{"formula": "YNi4P2", "sg": "P42/mnm", "xc": "DFT (r2SCAN)", "absorption cross section per unit volume of a small sphere in water from 400 to 700 nm [μm²/μm³]": 21, "absorption cross section per unit volume of a small sphere in water from 700 to 1350 nm [μm²/μm³]": 6.4}
{"formula": "Nb3AuC", "sg": "Cmcm", "xc": "DFT (r2SCAN)", "absorption cross section per unit volume of a small sphere in water from 400 to 700 nm [μm²/μm³]": 13, "absorption cross section per unit volume of a small sphere in water from 700 to 1350 nm [μm²/μm³]": 4.1}